First-principles data

Task: estimate the PBE0-D3(BJ) result for the gas-phase reaction SnH3(NEtMe) → SnH2(NEtMe) + H.
Answer: d_reactant(Sn-H), leaving ligand 1.721 Å, total bond order to the leaving ligand (Wiberg-Mayer analysis) 0.90, relaxed force constant of the breaking bond 207 N/m, net Bader charge on the leaving group in the reactant -0.36 e and electronic dissociation energy to unrelaxed fragments 302 kJ mol⁻¹

Q: What does PBE0-D3(BJ) give for the gas-phase reaction SnHBr3 → SnBr3 + H?
A: The d_reactant(Sn-H), leaving ligand is 1.698 Å, the total bond order to the leaving ligand (Wiberg-Mayer analysis) is 0.86, the relaxed force constant of the breaking bond is 228 N/m, the net Bader charge on the leaving group in the reactant is -0.27 e and the electronic dissociation energy to unrelaxed fragments is 280 kJ mol⁻¹.

Q: What does PBE0-D3(BJ) give for the gas-phase reaction SnH(NMe2)3 → Sn(NMe2)3 + H?
A: The d_reactant(Sn-H), leaving ligand is 1.714 Å, the total bond order to the leaving ligand (Wiberg-Mayer analysis) is 0.87, the relaxed force constant of the breaking bond is 212 N/m, the net Bader charge on the leaving group in the reactant is -0.35 e and the electronic dissociation energy to unrelaxed fragments is 306 kJ mol⁻¹.